Computed values

We ran HSE06 on Se2S [P3m1, trigonal] and found that its calculated band-gap energy is 0.81 eV.
We ran r2SCAN on Sb3O3(BO3) [P6_3/m, hexagonal] and found that its calculated band-gap energy is 4.08 eV.
When YbNi2Al3 [P6/mmm, hexagonal] is calculated with r2SCAN, the crystallographic density Dx is 6.58 g/cm3, the decomposition energy ΔEd (compound minus competing phases) is 47 meV atom⁻¹, the atomization energy per atom is 4.25 eV atom⁻¹ and the Fermi-level density of states is 1.03 per eV per atom.
We ran r2SCAN on CsCaTaO4 [P4/nmm, tetragonal] and found that its net magnetization is 0.00 μB/atom.
When NaCaTa2O6 [Amm2, orthorhombic] is calculated with r2SCAN+rVV10, the formation energy per atom is -2.99 eV atom⁻¹.
When Ca2PtAg [Fm-3m] is calculated with r2SCAN, the formation energy per atom is -0.64 eV atom⁻¹.
We ran PBE on Tl5Se2I [I4/mcm, tetragonal] and found that its hole density-of-states effective mass is 0.595 m₀ and its energy separation between the highest and second-highest valence bands at the VBM k-point is 0.11 eV.
When B1 lanthanum arsenide is calculated with PBEsol, the average linear CTE at 300 K from full quasi-harmonic PBEsol calculations is 10.0 10⁻⁶/K and the fraction of the positive contribution to thermal expansion canceled by modes with negative Grüneisen parameters at 300 K (PBEsol) is 1 %.
We ran HSE06 on KLuZnSe3 [Cmcm, orthorhombic] and found that its net magnetization is 0.00 μB/atom.
When Cs3AlGe2O7 [C2/c, monoclinic] is calculated with r2SCAN+rVV10, the net magnetization is 0.00 μB/atom.
We ran r2SCANh on Li2TcCl6 [P-31m, trigonal] and found that its calculated band-gap energy is 2.62 eV.
When PdSiS3 [Pmma] is calculated with a calculation of effective masses (r2SCAN on HSE06+D3's structure, without spin-orbit coupling), the average hole effective mass is 1.23 m₀, the conduction-band density of states effective mass is 0.71 m₀, the minimum directional electron effective mass is 0.32 m₀, the largest principal value of the conduction-band effective mass tensor is 0.83 m₀, the CB to CB+1 separation ΔE at the CBM k-point is 0.91 eV and the hole density-of-states effective mass is 2.32 m₀.